Crystal & Symmetry & Case & Theory & Remark & Conduction band minimum below the vacuum level [eV] & measured \\
\hline
Ga2TeSe & P-3m1 & ultrathin sheet, layer count 1 & PBE0@PBE & doubtful & 3.18 & - \\
MoWO6 & Pmc21 & ultrathin sheet, 2-layer slab & r2SCAN+rVV10 & doubtful & 8.02 & - \\
α-lithium nitride(10-10) surface & - & 15.6 Å thick & DFT-PBEsol & - & 1.87 & - \\
In3PAsSb & Imm2 & (100) surface, 8.6 Å film & DFT-r2SCAN & - & 3.85 & - \\
In3Se2S & Cm & ultrathin sheet, layer count 1 & DFT (LDA) & - & 4.53 & - \\
Al4SiO8(001) surface & C2/m & 22.3 Å thick & DFT-PBE & - & 3.93 & - \\
Ga2AlIn3S3Se3 & Cm & ultrathin sheet, layer count 1 & PBEsol+D3 & doubtful & 4.18 & - \\
rutile (titanium dioxide) & - & (001) face, 14.6 Å thick & DFT-PBE & - & 3.68 & TiO2 (rutile, P42/mnm): electron affinity = 3.9 eV (approximate) \\